Calculated properties

Calculations on Rb2KTa2NbO9 in P3m1, no. 156 with r²SCAN yield a Debye characteristic temperature from elastic data of 311.7 K.
With HSE06, we obtain for Mg3NiO4 in Cmmm a Debye characteristic temperature from elastic data of 843.1 K.